When Cl<sub>8</sub>HfZr<sub>3</sub> (R3m, #160) is calculated with r²SCAN+rVV10 (remark: doubtful: it includes the strain energy of another functional's geometry), the ZrCl<sub>2</sub>–HfCl<sub>2</sub> mixing energy (R3m endmembers as reference) is -0.052 meV per atom.